With PBEsol+DMFT, we obtain for FeCo2Sn (P4/mmm) (+1.6% biaxial strain in the (001) plane) a largest lasting magnetic moment of any d shell in the paramagnetic regime of 2.574 μ_B and a largest equal-time local magnetic moment of any d shell of 2.759 μ_B. With PBEsol+DMFT, we obtain for Cs2FeBrF6 (I4/mmm) (-2.4% uniaxial deformation along [110]) a largest lasting magnetic moment of any d shell in the paramagnetic regime of 4.791 μ_B and a largest equal-time local magnetic moment of any d shell of 4.811 μ_B. With PBEsol+DMFT, we obtain for MnCdAl2 (I4/mmm) a largest lasting magnetic moment of any d shell in the paramagnetic regime of 2.069 μ_B and a largest equal-time local magnetic moment of any d shell of 2.663 μ_B. Calculations on MnAgIn2Te4 (I-42m) with PBEsol+DMFT yield a largest lasting magnetic moment of any d shell in the paramagnetic regime of 3.934 μ_B and a largest equal-time local magnetic moment of any d shell of 3.998 μ_B. Calculations on CoFe (C2/m) with PBEsol+DMFT yield a largest lasting magnetic moment of any d shell in the paramagnetic regime of 0.648 μ_B, a largest equal-time local magnetic moment of any d shell of 1.942 μ_B and a quasiparticle mass renormalization of 1.739. Calculations on RuTi2O6 (P312) (using the TaTi2O6 cell parameters) with PBEsol+DMFT yield a largest lasting magnetic moment of any d shell in the paramagnetic regime of 1.645 μ_B and a largest equal-time local magnetic moment of any d shell of 2.050 μ_B. With PBEsol+DMFT, we obtain for V2Pt2Se5Te3 (P3m1) (using the Ta2Pt2Se5Te3 cell parameters) a largest lasting magnetic moment of any d shell in the paramagnetic regime of 1.597 μ_B, a largest equal-time local magnetic moment of any d shell of 2.229 μ_B and a quasiparticle mass renormalization of 2.427. With PBEsol+DMFT, we obtain for SrOsFeS6 (P-31m) (remark: doubtful: the cells may differ in a second way, such as a distortion that only some of them made, so their differences needn't come from the stated change) a largest lasting magnetic moment of any d shell in the paramagnetic regime of 0.605 μ_B and a largest equal-time local magnetic moment of any d shell of 1.790 μ_B. Calculations on CrOBrCl3 (P1) (using the MoOBrCl3 cell parameters) with PBEsol+DMFT yield a largest lasting magnetic moment of any d shell in the paramagnetic regime of 1.007 μ_B, a largest equal-time local magnetic moment of any d shell of 1.928 μ_B and a quasiparticle mass renormalization of 2.867. Calculations on Nb5C4N (R-3m) with PBEsol+DMFT yield a largest lasting magnetic moment of any d shell in the paramagnetic regime of 0.091 μ_B, a largest equal-time local magnetic moment of any d shell of 1.657 μ_B and a quasiparticle mass renormalization of 1.069. Calculations on CoRh (Pnma) with PBEsol+DMFT yield a largest lasting magnetic moment of any d shell in the paramagnetic regime of 0.876 μ_B, a largest equal-time local magnetic moment of any d shell of 1.699 μ_B and a quasiparticle mass renormalization of 2.000. With PBEsol+DMFT, we obtain for Zr4Ir2Co (R-3m) ((0001)-plane biaxial strain: +2%, cell clamped out of plane) a largest lasting magnetic moment of any d shell in the paramagnetic regime of 0.764 μ_B, a largest equal-time local magnetic moment of any d shell of 1.584 μ_B and a quasiparticle mass renormalization of 1.611. With PBEsol+DMFT, we obtain for Mn3Cu2Zn3 (Immm) a largest lasting magnetic moment of any d shell in the paramagnetic regime of 3.354 μ_B and a largest equal-time local magnetic moment of any d shell of 3.521 μ_B. Calculations on Zr3NiLiCuAl3 (P-62c) with PBEsol+DMFT yield a largest lasting magnetic moment of any d shell in the paramagnetic regime of 0.008 μ_B, a largest equal-time local magnetic moment of any d shell of 1.001 μ_B and a quasiparticle mass renormalization of 1.011. With PBEsol+DMFT, we obtain for Fe2Co3Ge (P-3m1) a largest lasting magnetic moment of any d shell in the paramagnetic regime of 2.552 μ_B and a largest equal-time local magnetic moment of any d shell of 2.764 μ_B. Calculations on CrNi6Sb (P4/mmm) (+0.8% uniaxial strain along [110]) with PBEsol+DMFT yield a largest lasting magnetic moment of any d shell in the paramagnetic regime of 2.542 μ_B and a largest equal-time local magnetic moment of any d shell of 3.076 μ_B. Calculations on Nb2AuAl (I4/mmm) with PBEsol+DMFT yield a largest lasting magnetic moment of any d shell in the paramagnetic regime of 0.133 μ_B, a largest equal-time local magnetic moment of any d shell of 1.739 μ_B and a quasiparticle mass renormalization of 1.106. With PBEsol+DMFT, we obtain for IrCuO4 (I4_1md) a largest lasting magnetic moment of any d shell in the paramagnetic regime of 0.015 μ_B, a largest equal-time local magnetic moment of any d shell of 0.443 μ_B and a quasiparticle mass renormalization of 1.003. Calculations on L12 Ni3Sn (Pm-3m) with PBEsol+DMFT yield a largest lasting magnetic moment of any d shell in the paramagnetic regime of 0.093 μ_B, a largest equal-time local magnetic moment of any d shell of 0.986 μ_B and a quasiparticle mass renormalization of 1.605. With PBEsol+DMFT, we obtain for MnCo2Al (Fm-3m) (-1.5% biaxial strain in the (001) plane) a largest lasting magnetic moment of any d shell in the paramagnetic regime of 3.132 μ_B and a largest equal-time local magnetic moment of any d shell of 3.376 μ_B. Calculations on WIrNi2Ge2 (P4mm) with PBEsol+DMFT yield a largest lasting magnetic moment of any d shell in the paramagnetic regime of 0.073 μ_B, a largest equal-time local magnetic moment of any d shell of 0.989 μ_B and a quasiparticle mass renormalization of 1.153. Calculations on Ru6Co (R-3m) (at p = 1.5 GPa) with PBEsol+DMFT yield a largest lasting magnetic moment of any d shell in the paramagnetic regime of 0.516 μ_B, a largest equal-time local magnetic moment of any d shell of 1.622 μ_B and a quasiparticle mass renormalization of 1.387. With PBEsol+DMFT, we obtain for HgMn6Te7 (I-4m2) a largest lasting magnetic moment of any d shell in the paramagnetic regime of 4.820 μ_B and a largest equal-time local magnetic moment of any d shell of 4.838 μ_B. Calculations on β-BiFeO3 (at p = 4 GPa) with PBEsol+DMFT (remark: not the ground state) yield a largest lasting magnetic moment of any d shell in the paramagnetic regime of 4.683 μ_B and a largest equal-time local magnetic moment of any d shell of 4.712 μ_B. Calculations on PtCoAl (C2/m) with PBEsol+DMFT yield a largest lasting magnetic moment of any d shell in the paramagnetic regime of 1.090 μ_B, a largest equal-time local magnetic moment of any d shell of 1.650 μ_B and a quasiparticle mass renormalization of 2.622. Calculations on CrPt9Au2 (P4/mmm) with PBEsol+DMFT yield a largest lasting magnetic moment of any d shell in the paramagnetic regime of 3.292 μ_B and a largest equal-time local magnetic moment of any d shell of 3.578 μ_B. Calculations on Zr2CoZn (P4/mmm) with PBEsol+DMFT (remark: not the ground state) yield a largest lasting magnetic moment of any d shell in the paramagnetic regime of 0.549 μ_B and a largest equal-time local magnetic moment of any d shell of 1.531 μ_B. Calculations on Pd9NiIn2 (P4/mmm) with PBEsol+DMFT yield a largest lasting magnetic moment of any d shell in the paramagnetic regime of 0.584 μ_B, a largest equal-time local magnetic moment of any d shell of 1.030 μ_B and a quasiparticle mass renormalization of 1.328. With PBEsol+DMFT, we obtain for CrGa2As2 (Ibam) (using the CrGa2Sb2 cell parameters) a largest lasting magnetic moment of any d shell in the paramagnetic regime of 2.556 μ_B and a largest equal-time local magnetic moment of any d shell of 3.047 μ_B. Calculations on Mo2Co3Pt2Ni (I-4m2) with PBEsol+DMFT yield a largest lasting magnetic moment of any d shell in the paramagnetic regime of 0.386 μ_B, a largest equal-time local magnetic moment of any d shell of 1.789 μ_B and a quasiparticle mass renormalization of 1.410. Calculations on NbVNi12In2 (I4/mmm) with PBEsol+DMFT yield a largest lasting magnetic moment of any d shell in the paramagnetic regime of 0.180 μ_B, a largest equal-time local magnetic moment of any d shell of 1.890 μ_B and a quasiparticle mass renormalization of 1.348. Calculations on La3Ni2N6 (I4/mmm) (using the La3Ni2O6 cell parameters) with PBEsol+DMFT yield a largest lasting magnetic moment of any d shell in the paramagnetic regime of 0.056 μ_B, a largest equal-time local magnetic moment of any d shell of 0.944 μ_B and a quasiparticle mass renormalization of 1.042.